HSE06-D3//r2SCAN+rVV10 predicts that SF4 adsorbed on Si(100)-(2×1), with one Cl on each dimer atom (coverage 0.85 per nm², reacted: split into SF2 (unbound) and 2 × F (on Si), 2 S-F bonds opened) (remark: not checked against measurements; other products may be lower) has a reactive adsorption energy relative to the gas-phase molecule (negative = exothermic) of -2.44 eV.
RPBE-D3//r2SCAN+rVV10 gives SiH2 adsorbed on amorphous SiO2 with 4.1 OH per nm² (coverage 0.69 per nm², reacted: its Si on 1 O and 1 Si, inserted into a surface bond, and in the surface 1 Si-O bond opened) (remark: the same calculation in r2SCAN+rVV10 missed its lab check; one small patch, and a learned potential made the glass; the surface is metastable, as it has a lower form; other products may be lower) a reactive adsorption energy relative to the gas-phase molecule (negative = exothermic) of -2.92 eV.